Calculated properties

r²SCAN run on BaCaF4 in P4/mmm, no. 123 finished: single-crystal elastic constant C11 = 107 GPa, single-crystal elastic constant C12 = 48.9 GPa, single-crystal elastic constant C13 = 48.8 GPa, single-crystal elastic constant C33 = 141 GPa, single-crystal elastic constant C44 = 24.5 GPa, single-crystal elastic constant C66 = 37.9 GPa
r²SCAN run on CuGa3 in Immm, no. 71 finished: single-crystal elastic constant C44 = 42.0 GPa, single-crystal elastic constant C55 = 37.7 GPa, single-crystal elastic constant C66 = 15.6 GPa
r2SCAN+U run on Fe2(SO4)3 in R-3, no. 148 finished: single-crystal elastic constant C15 = 0.8 GPa
r²SCAN run on Pt2CuGa in Cmmm, no. 65 finished: single-crystal elastic constant C11 = 342 GPa, single-crystal elastic constant C12 = 186 GPa, single-crystal elastic constant C13 = 125 GPa, single-crystal elastic constant C22 = 252 GPa, single-crystal elastic constant C23 = 180 GPa, single-crystal elastic constant C33 = 336 GPa
r²SCAN run on Sc6Ga2Al in Immm, no. 71 finished: single-crystal elastic constant C11 = 130 GPa, single-crystal elastic constant C12 = 41.2 GPa, single-crystal elastic constant C13 = 44.6 GPa, single-crystal elastic constant C22 = 129 GPa, single-crystal elastic constant C23 = 47.2 GPa, single-crystal elastic constant C33 = 131 GPa
r²SCAN run on Co3Si in Fm-3m finished: single-crystal elastic constant C11 = 303 GPa, single-crystal elastic constant C12 = 187 GPa, single-crystal elastic constant C44 = 150 GPa
r²SCAN run on RhGa2Sn in Cmcm, no. 63 finished: single-crystal elastic constant C44 = 40.4 GPa, single-crystal elastic constant C55 = 64.1 GPa, single-crystal elastic constant C66 = 26.3 GPa
r2SCAN+rVV10 run on CuMnInSe3 in Cm, no. 8 finished: single-crystal elastic constant C11 = 96.7 GPa, single-crystal elastic constant C12 = 39.5 GPa, single-crystal elastic constant C13 = 45.8 GPa, single-crystal elastic constant C22 = 92.7 GPa, single-crystal elastic constant C23 = 49.4 GPa, single-crystal elastic constant C33 = 85.9 GPa
r2SCAN+rVV10 run on Ba11Cd6Sb12 in C2/m, no. 12 finished: single-crystal elastic constant C11 = 63.3 GPa, single-crystal elastic constant C12 = 24.1 GPa, single-crystal elastic constant C13 = 16.6 GPa, single-crystal elastic constant C22 = 76.4 GPa, single-crystal elastic constant C23 = 18.4 GPa, single-crystal elastic constant C33 = 58.1 GPa
r²SCAN run on CaPt(PO4)2 in P-3 finished: single-crystal elastic constant C15 = -5.4 GPa
r²SCAN run on Y8Mg2In in C2/m, no. 12 finished: single-crystal elastic constant C11 = 105 GPa, single-crystal elastic constant C12 = 20.7 GPa, single-crystal elastic constant C13 = 13.8 GPa, single-crystal elastic constant C22 = 86.3 GPa, single-crystal elastic constant C23 = 20.7 GPa, single-crystal elastic constant C33 = 96.7 GPa
r2SCAN+rVV10 run on Ca2RhB in R3m, no. 160 finished: single-crystal elastic constant C11 = 105 GPa, single-crystal elastic constant C12 = 57.1 GPa, single-crystal elastic constant C13 = 16.9 GPa, single-crystal elastic constant C33 = 85.9 GPa, single-crystal elastic constant C44 = 7.0 GPa, single-crystal elastic constant C14 = 2.7 GPa
r²SCAN run on YZr5P6 in C2/m, no. 12 finished: single-crystal elastic constant C46 = 41.1 GPa
r²SCAN run on La4Pd3Ga in Pmm2, no. 25 finished: single-crystal elastic constant C11 = 80.9 GPa, single-crystal elastic constant C12 = 53.2 GPa, single-crystal elastic constant C13 = 53.0 GPa, single-crystal elastic constant C22 = 85.8 GPa, single-crystal elastic constant C23 = 54.8 GPa, single-crystal elastic constant C33 = 79.8 GPa
r²SCAN run on MgIr in C2/m finished: single-crystal elastic constant C11 = 232 GPa, single-crystal elastic constant C12 = 81.9 GPa, single-crystal elastic constant C13 = 92.0 GPa, single-crystal elastic constant C22 = 314 GPa, single-crystal elastic constant C23 = 96.9 GPa, single-crystal elastic constant C33 = 199 GPa
r2SCAN+rVV10 run on CuP15 in P-1 finished: single-crystal elastic constant C44 = 27.8 GPa, single-crystal elastic constant C55 = 16.0 GPa, single-crystal elastic constant C66 = 43.3 GPa, single-crystal elastic constant C14 = -2.4 GPa, single-crystal elastic constant C15 = -13.1 GPa, single-crystal elastic constant C16 = 19.6 GPa